Simulation summary

RPBE run on Ni at the [1-100](11-22) STGB in hcp Ru (tilt axis [1-100], boundary plane (11-22)), one solute atom per 0.95 nm² (remark: the same calculation in r2SCAN missed its lab check) finished: solute binding energy at the most stable site relative to a substitutional site in bulk Ru, negative if bound = -0.16 eV